With DFT (PBE), we obtain for CsRh₂Te₂ in I4/mmm a theoretical band gap of 0.0 eV.
With r²SCAN+rVV10, we obtain for LiAl(CO₃)₂ in C2/c a net moment of 0.0 μB per atom.